Simulation summary

Bi6NbO8Cl7(001) surface (space group #11) | band alignment in G0W0 (on r2SCAN's bands) | ionisation energy by G0W0: 8.57 eV | electron affinity by G0W0 at the most stable face: 5.26 eV
Bi2SF4(10-17) surface (space group #166) | band alignment in G0W0 (on r2SCAN's bands) (remark: about 0.9 eV more on a face of like energy; the crystal distorts in a learned potential) | ionisation energy by G0W0: 6.81 eV | electron affinity by G0W0 at the most stable face: 3.18 eV
bismuth tungstate (Bi2WO6) (space group #12), (20-1) facet | band alignment in G0W0 (on r2SCAN's bands) | ionisation energy by G0W0: 7.73 eV | electron affinity by G0W0: 4.46 eV | margin for making hydrogen at pH 7 by G0W0: -0.43 eV | margin for making oxygen at pH 7 by G0W0: 2.48 eV | limiting margin for splitting neutral water by G0W0 at the most stable face: -0.43 eV
Cs4Na3CaSbTe3(001) surface (space group #12) | band alignment in G0W0 (on r2SCAN's bands) | ionisation energy by G0W0: 3.12 eV | electron affinity by G0W0 at the most stable face: 0.45 eV